Computed values

* LiUBr5 (C2/c): HSE06 max. abs. magnetic moment per U atom (within atomic spheres) 1.94 Bohr magnetons
* TiV2P (Cmcm, No. 63): r2SCAN interband part of Im ε(ω) at a photon energy of 0.5 eV 46, interband part of Im ε(ω) at a photon energy of 0.75 eV 44, interband part of Im ε(ω) at a photon energy of 1 eV 38, interband part of Im ε(ω) at a photon energy of 1.25 eV 35, interband part of Im ε(ω) at a photon energy of 1.5 eV 28, interband part of Im ε(ω) at a photon energy of 2 eV 23